Computed values

GdNi in Cmcm by PBE0 → net magnetization 3.7 Bohr magnetons per atom; vs measured: saturation moment per atom = 3.7 μB (bulk magnetization)